crystal; space group; system; functional; remark; surface energy [J/m2]; measured
Ru2YSi2; I4/mmm; (100) face, t_film = 8.3 Å; PBE; doubtful: it includes the strain energy of another functional's geometry; 2.19; -
Ga2InAs2Sb; P3m1; (11-20) face, t_film = 6.4 Å; r²SCAN+D3(BJ); doubtful: it includes the strain energy of another functional's geometry; 0.62; -
alpha-NaS; P-62m; (10-10) surface, 4.4 Å film; PBE; -; 0.39; -
NbYO4; P2/c; (001) face, t_film = 5.3 Å; PBE; doubtful: it includes the strain energy of another functional's geometry; 0.71; -
AgO4I; I-42m; (100) face, t_film = 13.0 Å; RPBE; doubtful: it includes the strain energy of another functional's geometry; -0.14; -
NbP; I41md; (110) surface, 5.9 Å film; PBEsol; -; 2.49; -
Nb2CN; Imm2; (100) face, t_film = 7.4 Å; SevenNet-0 (machine-learned potential); -; 1.98; -
PbAl2CaSi; P3m1; (11-20) face, t_film = 4.3 Å; PET-OMat-S (machine-learned potential); -; 0.56; -
β-Si3N4; P63/m; (0001) surface, 5.8 Å film; LAK; doubtful: it includes the strain energy of another functional's geometry; 2.89; Si3N4 (phase not stated): mean surface energy = 1.8 J/m² (clean powder)
YScN2; P4/mmm; (110) surface, 9.4 Å film; PBE; doubtful: it includes the strain energy of another functional's geometry; 0.86; -
rocksalt TiC; Fm-3m; (001) face, t_film = 6.4 Å; vdW-DF-C09; doubtful: it includes the strain energy of another functional's geometry; 2.29; TiC (Fm-3m): mean surface energy = 1.19 J/m² (face)
Al2Ru4NbTi; R-3m; (10-10) face, t_film = 5.0 Å; PBE; -; 2.68; -
SrSi2; P-3m1; (11-20) surface, 7.9 Å film; PBE; doubtful: it includes the strain energy of another functional's geometry; 0.56; -
PbSi2; P3m1; (11-20) surface, 6.3 Å film; rev-vdW-DF2; doubtful: it includes the strain energy of another functional's geometry; 0.68; -
theta-Al2O3; -; (110) face, t_film = 11.3 Å; LDA; doubtful: it includes the strain energy of another functional's geometry; 2.59; Al2O3 (phase not stated): mean surface energy = 0.905 J/m² (face)
chalcopyrite GaAgSe2; -; (110) face, t_film = 4.2 Å; SevenNet-l3i5 (machine-learned potential); -; 0.23; -
hexagonal close-packed Y; -; (11-20) face, t_film = 9.0 Å; PET-MAD-S 1.6 (machine-learned potential); -; 1.14; -
hexagonal close-packed Rh; -; (10-11) face, t_film = 4.2 Å; PBE; -; 2.16; -
Pt2GeSi; Pmn21; (100) face, t_film = 5.5 Å; LDA; doubtful: it includes the strain energy of another functional's geometry; 1.68; -
AlCo2Fe3; P4/mmm; (110) face, t_film = 7.9 Å; PBEsol; -; 2.42; -
rammelsbergite (NiAs2); -; (010) face, t_film = 8.6 Å; PET-OMat-S (machine-learned potential); -; 0.89; -
Ti3HfN2; Amm2; (010) face, t_film = 13.9 Å; PET-OMAD-S (machine-learned potential); -; 2.04; -
AuHf2; I4/mmm; (110) face, t_film = 9.1 Å; PBEsol; -; 2.12; -
IrTiSi2; Pmn21; (100) face, t_film = 3.9 Å; PET-OMat-S (machine-learned potential); -; 1.43; -
chalcopyrite GaCuSe2; I-42d; (110) face, t_film = 7.9 Å; r2SCAN; doubtful: it includes the strain energy of another functional's geometry; 0.43; -
TaTiC2; R-3m; (11-20) face, t_film = 6.2 Å; PBEsol; -; 3.91; -
NiCoSi4; P4/mmm; (101) face, t_film = 12.4 Å; PET-OMat-S (machine-learned potential); -; 1.31; -
Zr2Hf2CN3; P-3m1; (11-20) face, t_film = 4.7 Å; MACE-MPA-0 (machine-learned potential); -; 2.49; -
Ni2Pt; Immm; (001) face, t_film = 3.9 Å; MEAM (force field); -; 1.53; -
OsSbSe; P21/c; (001) face, t_film = 8.9 Å; PBE; doubtful: it includes the strain energy of another functional's geometry; 1.23; -
1T-NiTe2; P-3m1; (10-10) surface, 6.6 Å film; PBEsol; -; 0.52; -
chalcostibite CuSbS2; -; (010) face, t_film = 9.6 Å; PBE; -; 0.24; -